Calculated properties

hexagonal GaN, Fe at an interstitial site (Fe_i), charge state +2, 4 unpaired electrons, free-carrier scattering neglected, defect concentration 1 × 10²⁰ cm⁻³, directionally averaged by HSE06 (partly with r2SCAN force constants) + T-matrix and Boltzmann transport (remark: the same calculation in r2SCAN missed its lab check on dopants that give free carriers; the defect's scattering is probably a little low; leaves out scattering by the defect's spin or reorientation; the force constants are rough) → reduction in lattice thermal conductivity at 300 K 62 %, defect contribution to the thermal resistivity at 300 K 7.0 m K/kW